Computed values

SrSn3S4 (R3) | r²SCAN | volumetric mass density: 4.35 g/cm³ | formation energy ΔE_cp relative to the most competing phases: 20 meV atom⁻¹ | atomization energy per atom: 3.89 eV/atom